Simulation summary

According to r2SCAN, tetragonal Ni-Zn-Sn compound Ni14ZnSn (P4/mmm) has an orbital-resolved DOS at EF for Ni 3d (eV⁻¹ per Ni atom) of 1.10, an orbital-resolved DOS at EF for Zn 3d (eV⁻¹ per Zn atom) of 0.014, an orbital-resolved DOS at EF for Sn 5s (eV⁻¹ per Sn atom) of 0.051 and an orbital-resolved DOS at EF for Sn 5p (eV⁻¹ per Sn atom) of 0.25.

According to r2SCAN, W4Mo5Cr (P4/mmm) has an orbital-resolved DOS at EF for W 5d (eV⁻¹ per W atom) of 0.37, an orbital-resolved DOS at EF for Mo 4d (eV⁻¹ per Mo atom) of 0.50 and an orbital-resolved DOS at EF for Cr 3d (eV⁻¹ per Cr atom) of 0.67.

At the r2SCAN+U level, monoclinic lithium vanadium fluoride Li3V2F8 (P21/c) shows an orbital-resolved DOS at EF for V 3d (eV⁻¹ per V atom) of 1.83 and an orbital-resolved DOS at EF for F 2p (eV⁻¹ per F atom) of 0.051.

According to r2SCAN, tetragonal Nb-Pd-Au compound NbPdAu2 (P4/mmm) has an orbital-resolved DOS at EF for Nb 4d (eV⁻¹ per Nb atom) of 0.98, an orbital-resolved DOS at EF for Pd 4d (eV⁻¹ per Pd atom) of 0.33 and an orbital-resolved DOS at EF for Au 5d (eV⁻¹ per Au atom) of 0.11.

At the r2SCAN level, tetragonal LaNi2SbAs (P4/nmm) shows an orbital-resolved DOS at EF for As 4p (eV⁻¹ per As atom) of 0.18.

According to r2SCAN, TiCrAl (Amm2) has an orbital-resolved DOS at EF for Ti 3d (eV⁻¹ per Ti atom) of 0.94, an orbital-resolved DOS at EF for Cr 3d (eV⁻¹ per Cr atom) of 0.53 and an orbital-resolved DOS at EF for Al 3p (eV⁻¹ per Al atom) of 0.21.

According to r2SCAN+rVV10, monoclinic La4As2PS (P2/m) has an orbital-resolved DOS at EF for La 5d (eV⁻¹ per La atom) of 0.37, an orbital-resolved DOS at EF for La 4f (eV⁻¹ per La atom) of 0.053, an orbital-resolved DOS at EF for As 4s (eV⁻¹ per As atom) of 0.001, an orbital-resolved DOS at EF for As 4p (eV⁻¹ per As atom) of 0.064, an orbital-resolved DOS at EF for P 3p (eV⁻¹ per P atom) of 0.064 and an orbital-resolved DOS at EF for S 3p (eV⁻¹ per S atom) of 0.035.

According to r2SCAN, orthorhombic scandium nickel germanide Sc6Ni2Ge (Immm) has an orbital-resolved DOS at EF for Sc 3d (eV⁻¹ per Sc atom) of 0.67, an orbital-resolved DOS at EF for Ni 3d (eV⁻¹ per Ni atom) of 0.23, an orbital-resolved DOS at EF for Ge 4s (eV⁻¹ per Ge atom) of 0.018 and an orbital-resolved DOS at EF for Ge 4p (eV⁻¹ per Ge atom) of 0.11.

According to r2SCAN, tetragonal Sc-Ir-Zn compound ScIr2Zn (P4/mmm) has an orbital-resolved DOS at EF for Sc 3d (eV⁻¹ per Sc atom) of 0.18, an orbital-resolved DOS at EF for Ir 5d (eV⁻¹ per Ir atom) of 0.30 and an orbital-resolved DOS at EF for Zn 3d (eV⁻¹ per Zn atom) of 0.015.

At the r2SCAN level, Ni4In3Ga2 (C2/m) shows an orbital-resolved DOS at EF for Ni 3d (eV⁻¹ per Ni atom) of 0.43, an orbital-resolved DOS at EF for In 5s (eV⁻¹ per In atom) of 0.047, an orbital-resolved DOS at EF for In 5p (eV⁻¹ per In atom) of 0.29, an orbital-resolved DOS at EF for Ga 4s (eV⁻¹ per Ga atom) of 0.074 and an orbital-resolved DOS at EF for Ga 4p (eV⁻¹ per Ga atom) of 0.20.

According to r2SCAN, monoclinic Y-Zn-In compound Y3ZnIn3 (C2/m) has an orbital-resolved DOS at EF for Y 4d (eV⁻¹ per Y atom) of 0.77, an orbital-resolved DOS at EF for Zn 3d (eV⁻¹ per Zn atom) of 0.011, an orbital-resolved DOS at EF for In 5s (eV⁻¹ per In atom) of 0.014 and an orbital-resolved DOS at EF for In 5p (eV⁻¹ per In atom) of 0.24.

According to r2SCAN, orthorhombic Sc-Ru-Rh-Ga compound ScRuRhGa (Pmmm) has an orbital-resolved DOS at EF for Sc 3d (eV⁻¹ per Sc atom) of 0.22, an orbital-resolved DOS at EF for Ru 4d (eV⁻¹ per Ru atom) of 0.50, an orbital-resolved DOS at EF for Rh 4d (eV⁻¹ per Rh atom) of 0.47, an orbital-resolved DOS at EF for Ga 4s (eV⁻¹ per Ga atom) of 0.025 and an orbital-resolved DOS at EF for Ga 4p (eV⁻¹ per Ga atom) of 0.20.

At the r2SCAN level, tetragonal lanthanum manganese silver carbide La2MnAgC (P4/mmm) shows an orbital-resolved DOS at EF for La 5d (eV⁻¹ per La atom) of 0.92, an orbital-resolved DOS at EF for La 4f (eV⁻¹ per La atom) of 0.084, an orbital-resolved DOS at EF for Mn 3d (eV⁻¹ per Mn atom) of 0.52, an orbital-resolved DOS at EF for Ag 4d (eV⁻¹ per Ag atom) of 0.075 and an orbital-resolved DOS at EF for C 2p (eV⁻¹ per C atom) of 0.080.

At the r2SCAN level, hexagonal Y-Pt-Ga compound Y3PtGa5 (P-62m) shows an orbital-resolved DOS at EF for Y 4d (eV⁻¹ per Y atom) of 0.43, an orbital-resolved DOS at EF for Pt 5d (eV⁻¹ per Pt atom) of 0.073, an orbital-resolved DOS at EF for Ga 4s (eV⁻¹ per Ga atom) of 0.011 and an orbital-resolved DOS at EF for Ga 4p (eV⁻¹ per Ga atom) of 0.11.

According to r2SCAN, ScZr3Nb (P-1) has an orbital-resolved DOS at EF for Sc 3d (eV⁻¹ per Sc atom) of 0.74, an orbital-resolved DOS at EF for Zr 4d (eV⁻¹ per Zr atom) of 0.83 and an orbital-resolved DOS at EF for Nb 4d (eV⁻¹ per Nb atom) of 0.86.

According to r2SCAN, Nd4Mg3Co2 (P2/m) has an orbital-resolved DOS at EF for Nd 5d (eV⁻¹ per Nd atom) of 1.09 and an orbital-resolved DOS at EF for Co 3d (eV⁻¹ per Co atom) of 0.51.